First-principles data

formula & theory & mean electron mass [m_e] \\
\hline
delafossite CuRhO$_{2}$ & DFT (PBE) & 0.55 \\